Simulation summary

p(2×2) asymmetric-dimer reconstruction of clean Ge(100), Ti atom (bonded to 4 N, and to Ge of the surface) of intact adsorbed Ti(NMe2)4, surface coverage 0.78 nm⁻²; r2SCAN ΔSCF on r2SCAN+rVV10 geometries (remark: not checked against measurements; less sure for a transition metal in a compound); initial-state part of the Ti 2p3/2 shift (relative to Ti bonded to 4 N in gaseous Ti(NMe2)4): 2.72 eV